According to PET-OMat-S (machine-learned potential), the neutral hydrogen interstitial (H_{i}) in IrNi8 (I4/mmm) (27-atom cell, Ni-rich growth conditions) has a defect formation enthalpy ΔH_f of 0.19 eV.

According to HSE06 hybrid DFT, a neutral selenium-on-sulfur antisite defect (Se_{S}) (site 1 of 2) in Cd3Zn3S4Se2 (P1) (36-atom cell, μ_i = μ_i(pure element)) (remark: doubtful: it includes the strain energy of another functional's geometry) has a defect formation enthalpy ΔH_f of 0.17 eV.

According to DFT (PBEsol), a neutral sulfur vacancy (V_{S}) in ordered Mg0.5Zn0.5S (I-42d) (32-atom cell, μ_i = μ_i(pure element)) has a defect formation enthalpy ΔH_f of 3.89 eV.

According to DFT-LDA, a neutral Ge interstitial in SnGe11 (C222) (24-atom cell, Sn-rich) (remark: doubtful: it includes the strain energy of another functional's geometry) has a defect formation enthalpy ΔH_f of 2.91 eV.

According to r2SCAN+rVV10, a neutral Te vacancy (site 2 of 4) in Sn2Ge3SeTe4 (Cm) (30-atom cell, from the pure elements) has a defect formation enthalpy ΔH_f of 2.47 eV.

At the r2SCAN meta-GGA level, a neutral phosphorus vacancy (V_{P}) in Al7P2As5 (Imm2) (28-atom cell, μ_i = μ_i(pure element)) shows a defect formation enthalpy ΔH_f of 4.53 eV.

According to r2SCAN meta-GGA, a neutral S vacancy (site 1 of 3) in Ba2SiS4 (P21/m) (28-atom cell, from the pure elements) has a defect formation enthalpy ΔH_f of 3.27 eV.

According to DFT (PBEsol), a neutral Pt vacancy in CaPtGa (P-6m2) (36-atom cell, from the pure elements) has a defect formation enthalpy ΔH_f of 2.03 eV.